Computed values

| Crystal | Space group | Theory | Remark | Formation energy [eV atom⁻¹] |
|---|---|---|---|---|
| Ir4LuLaB4N2 | Cmmm | PET-MAD-S 1.6 (machine-learned potential) | - | -1.02 |
| Mo2Ge | P-31m | MS-PBEl | doubtful: it relaxed to a cell whose proportions differ from the given one's by over 8% | 0.42 |
| Al3InNi4 | P4/mmm | DFT-HSE06 | doubtful: it includes the strain energy of another functional's geometry | -0.59 |
| PtKRbH2 | R3m | DFT-r2SCAN | - | -0.37 |
| PbCs2Cl4Br2 | I4/mmm | DFT-r2SCAN | - | -1.56 |
| PtZrSTeSe2 | Cm | r²SCAN+D3(BJ) | - | -0.88 |
| PbRhTiLi | F-43m | AM05 | - | -0.39 |
| Zr2N2S | P-3m1 | PET-OMAD-S (machine-learned potential) | - | -1.86 |
| ThLi2GeSe2S2 | P2/m | PET-MAD-S 1.6 (machine-learned potential) | - | -1.39 |
| MoIr3 | P63/mmc | SevenNet-0 (machine-learned potential) | - | -0.37 |
| PdV | P4/mmm | MACE-MPA-0 (machine-learned potential) | - | -0.19 |
| Sc2SbSe | P4/mmm | DFT-PBEsol | - | -1.31 |
| MgHg6Se5Te2 | R3m | rev-vdW-DF2 | doubtful: it includes the strain energy of another functional's geometry | -0.23 |
| FeAlSr2O6 | Fm-3m | DFT-HSE06 | not the ground state | -2.33 |
| InZnAsTe | R3m | PET-OMAD-S (machine-learned potential) | - | -0.29 |
| ZrP | Fm-3m | RPA@r²SCAN | - | -1.45 |